DFT results

Task: estimate the DFT-PBEsol result for a neutral Hᵢ center in rhombohedral TlYbS₂ [R3̄m] (28-atom supercell, referenced to the pure elements).
Answer: formation energy 1.71 eV

Task: estimate the r2SCAN+rVV10 result for a neutral V_Zn center in tetragonal Zn₂PBr [I4̄2d] (32-atom supercell, referenced to the pure elements).
Answer: formation energy 1.57 eV

Task: estimate the PET-OMat-S (machine-learned potential) result for a neutral Sbᵢ center in orthorhombic CdSnAsSb [I2₁2₁2₁] (32-atom supercell, referenced to the pure elements).
Answer: formation energy 1.99 eV

Task: estimate the DFT-PBEsol result for a neutral Pd interstitial in YPt2Pd [P4/mmm] (32-atom cell, from the pure elements).
Answer: formation energy 2.33 eV

Task: estimate the r2SCAN+rVV10 result for a neutral V_Si center (site 1 of 4) in tetragonal Ge₃Si₇ [I4̄m2] (50-atom simulation cell, Si-rich chemical potentials).
Answer: formation energy 4.16 eV

Task: estimate the PET-OMat-S (machine-learned potential) result for a neutral Cs_Sr center in tetragonal Cs₂SrMgBi₂ [P4̄m2] (24-atom supercell, referenced to the pure elements).
Answer: formation energy 2.39 eV

Task: estimate the r2SCAN+rVV10 result for a neutral V_In center (site 1 of 2) in rhombohedral In₂GaAl₃N₆ [R3] (48-atom supercell, referenced to the pure elements).
Answer: formation energy 6.04 eV

Q: What does DFT-HSE06 give for a neutral Mgᵢ center in monoclinic MgCu₂SiS₂Se₂ [C2] (32-atom supercell, referenced to the pure elements)?
A: The formation energy is 1.33 eV.

Q: What does DFT-r2SCAN give for a neutral V_Hg center in tetragonal Ag₂HgI₄ [I4̄] (35-atom supercell, referenced to the pure elements)?
A: The formation energy is 2.16 eV.

Task: estimate the DFT-PBEsol result for a neutral V_Pb center in tetragonal Zr₆Pb₂O [P4/mnc] (36-atom supercell, referenced to the pure elements).
Answer: formation energy 3.36 eV

Task: estimate the DFT-PBEsol result for a neutral V_S center (site 3 of 6) in monoclinic Mg₃Cd₂HgS₆ [Cm] (36-atom supercell, referenced to the pure elements).
Answer: formation energy 3.56 eV

Q: What does DFT-r2SCAN give for a neutral Ca_Sn center in cubic CaLaAuSn [F4̄3m] (32-atom supercell, referenced to the pure elements) (remark: doubtful)?
A: The formation energy is 1.66 eV.

Q: What does DFT-PBEsol give for a neutral V_Co center in monoclinic MnCoNi₆ [C2/m] (32-atom supercell, referenced to the pure elements)?
A: The formation energy is 1.76 eV.

Q: What does DFT-r2SCAN give for a neutral Au_Ag center in orthorhombic PtAu₄Ag [Cmmm] (36-atom supercell, referenced to the pure elements)?
A: The formation energy is 0.21 eV.

Q: What does r2SCAN+rVV10 give for a neutral V_Ge center (6-fold site) in hexagonal Ni₆HfGe₄ [P6̄m2] (33-atom supercell, referenced to the pure elements)?
A: The formation energy is 2.18 eV.

Q: What does DFT-r2SCAN give for a neutral Cu vacancy (site 3 of 5) in PtCu5 [Cm] (36-atom cell, Cu-rich)?
A: The formation energy is 1.12 eV.